Calculations on Ca$_2$LaInSe$_4$ in P2/m with DFT-r2SCAN yield a bulk modulus B of 46 GPa. Calculations on LuCl$_2$Br in C2/m with r2SCAN+D3(BJ) yield a bulk modulus B of 16 GPa. With PET-OMAD-S (machine-learned potential), we obtain for ordered In$_{0.5}$Al$_{0.5}$Se in Cc a bulk modulus B of 24 GPa. With HSE06+D3(BJ), we obtain for HgGaTeI in P3m1 a bulk modulus B of 27 GPa. With PET-OMAD-S (machine-learned potential), we obtain for ordered Hf$_{2.5}$Ti$_{0.5}$CN$_2$ in C2/m a bulk modulus B of 250 GPa. With DFT-PBEsol, we obtain for MgBeGe$_2$P$_4$ in I$\bar{4}$ a bulk modulus B of 78 GPa. Calculations on CoNi$_3$Cu$_2$ in P4mm with DFT-PBEsol yield a bulk modulus B of 208 GPa. With DFT-PBEsol, we obtain for WPt$_4$ in I4/m a bulk modulus B of 308 GPa. With PET-MAD-S 1.6 (machine-learned potential), we obtain for Mg4ZnSSe4 in P1 a bulk modulus B of 52 GPa. Calculations on Pd$_4$Pt$_2$Ge$_3$ in Amm2 with PET-OMat-S (machine-learned potential) yield a bulk modulus B of 160 GPa. With DFT-r2SCAN, we obtain for Sr2CaPbSe4 in P2/m a bulk modulus B of 48 GPa. Calculations on BaPtTe in Cmcm with DFT-r2SCAN yield a bulk modulus B of 62 GPa. Calculations on Ag$_9$Cu in P4/m with DFT-PBEsol yield a bulk modulus B of 123 GPa. Calculations on CsRbMgI4 in I4mm with DFT-PBEsol yield a bulk modulus B of 14 GPa. With PET-MAD-S 1.6 (machine-learned potential), we obtain for Pd7Pb8 in P2/m a bulk modulus B of 76 GPa. With SevenNet-l3i5 (machine-learned potential), we obtain for HgIn$_2$PbBr$_4$ in C2/m (remark: doubtful: it relaxed to a cell whose proportions differ from the given one's by over 8%) a bulk modulus B of 6 GPa. Calculations on Li2GeZrSe4 in P2/m, #10 with DFT-PBEsol yield a bulk modulus B of 47 GPa. With DFT-PBEsol, we obtain for ZrRuAl in Cmcm a bulk modulus B of 166 GPa. Calculations on PbBi$_2$Po$_4$ in R$\bar{3}$m with rVV10 yield a bulk modulus B of 37 GPa. Calculations on AgCu in Cmmm with DFT-PBEsol yield a bulk modulus B of 136 GPa. Calculations on Pd$_3$Zn$_2$Al$_2$ in R$\bar{3}$m with MACE-MPA-0 (machine-learned potential) yield a bulk modulus B of 107 GPa. Calculations on Ti$_5$Ru in P4/mmm with SevenNet-0 (machine-learned potential) (remark: doubtful: it relaxed to a cell whose proportions differ from the given one's by over 8%) yield a bulk modulus B of 109 GPa. With PET-MAD-S 1.6+D3(BJ) (machine-learned potential), we obtain for Cu$_2$HgGeS$_2$Se$_2$ in Fmm2 a bulk modulus B of 66 GPa. Calculations on Sn$_3$SbBi$_3$ in P$\bar{1}$ with PET-OMat-S (machine-learned potential) yield a bulk modulus B of 43 GPa. With DFT-PBEsol, we obtain for RuCo$_2$Ni$_3$Al$_6$ in Pmm2 a bulk modulus B of 185 GPa. With DFT-PBEsol, we obtain for Cu$_2$HgGeS$_3$Se in Cm a bulk modulus B of 76 GPa. With DFT (LDA), we obtain for chalcopyrite AgInTe$_2$ a bulk modulus B of 53 GPa. When it is measured, the bulk modulus is 29.6 GPa (chalcopyrite). With SevenNet-l3i5 (machine-learned potential), we obtain for Ca5Mg in P4/mmm (remark: doubtful: it relaxed to a cell whose proportions differ from the given one's by over 8%) a bulk modulus B of 18 GPa. Calculations on Cu$_8$Ge in I4/mmm with DFT-PBEsol yield a bulk modulus B of 160 GPa. Calculations on Y$_5$Sc$_3$As$_4$P$_4$ in C2/m with PET-OMAD-S (machine-learned potential) yield a bulk modulus B of 90 GPa. With HISS, we obtain for NbIrPb in F-43m a bulk modulus B of 192 GPa. With DFT-PBEsol, we obtain for AgAlSiTeSe$_3$ in P1 a bulk modulus B of 37 GPa.